Simulation summary

- BaCuPS4 [I-4], (100) surface, 13.5 Å film: AM05 (remark: doubtful: it includes the strain energy of another functional's geometry) surface energy 0.11 J/m2
- WRu5(10-10) surface [No. 189], d_slab = 16.3 Å: r2SCAN+rVV10 surface energy 3.84 J/m2
- Zr3Au2Zn4 [C2/m], (001) surface, 21.0 Å film: PET-OMat-S (machine-learned potential) surface energy 1.23 J/m2
- SrCa2Zn2(1 0 0) surface [No. 65], d_slab = 6.6 Å: PET-OMAD-S (machine-learned potential) surface energy 0.52 J/m2